DFT results

reaction Mo(PhMe)2(g) + 14 HCOOH(g) → Mo(s) + 28 CO(g) + 22 H2(g)
functional: CCSD(T) with measured sublimation enthalpies
reaction enthalpy at 298 K: 19.55 eV

the reaction Ir(acac)(CO)2(g) + 5/2 H2(g) → Ir(s) + 4 CO(g) + 3 CH4(g), acac: acetylacetonate
functional: CCSD(T) with measured sublimation enthalpies
reaction enthalpy at 298 K: 0.03 eV

reaction RhCl(PF3)2(g) + 2 N2O(g) → Rh(s) + 2 POF3(g) + 1/2 Cl2(g) + 2 N2(g)
functional: ωB97M-V with measured sublimation enthalpies
remark: this method missed its lab check
reaction enthalpy at 298 K: -7.31 eV

reaction of gaseous Mo(CO)6 with 2 SiH3CH3(g) to give solid MoSi2, 6 CO(g), 2 H2(g) and 2 CH4(g)
functional: ωB97M-V with measured sublimation enthalpies and rev-vdW-DF2's formation energy of the solid
remark: this method missed its lab check
reaction enthalpy at 298 K: 0.08 eV

reaction Ru(acac)3(g) + 3/2 SiH(CH3)3(g) → Ru(s) + 3/2 SiH3OC(CH3)(CHC(CH3)(O))(g) + 21/4 C2H4(g) + 3/2 CO2(g), acac: acetylacetonate
functional: ωB97M-V with measured sublimation enthalpies
remark: this method missed its lab check
reaction enthalpy at 298 K: 4.18 eV

reaction Ti(CH3)2Cp2(g) + 3 Al(CH3)3(g) + 13/2 H2(g) → Al3Ti(s) + 2 CpH(g) + 11 CH4(g)
functional: ωB97M(2) with measured sublimation enthalpies and rev-vdW-DF2's formation energy of the solid
remark: the same calculation in ωB97M-V missed its lab check
reaction enthalpy at 298 K: -6.16 eV

reaction Ta((CH3)3CN)(N(CH3)2)3(g) + Si2H6(g) → TaSi2(s) + CH3C(CH2)CH3(g) + 2 CH3NCH2(g) + 2 HCN(g) + 13/2 H2(g)
functional: ωB97M-V with measured sublimation enthalpies and rev-vdW-DF2's formation energy of the solid
remark: this method missed its lab check
reaction enthalpy at 298 K: 4.88 eV

reaction 6 Al(N(CH3)2)3(g) + 1/2 [ScI3]2(g) → Al3Sc(s) + 3 AlI(g) + 18 CH3NCH2(g) + 9 H2(g)
functional: ωB97M(2) with measured sublimation enthalpies and rev-vdW-DF2's formation energy of the solid
remark: the same calculation in ωB97M-V missed its lab check
reaction enthalpy at 298 K: 29.75 eV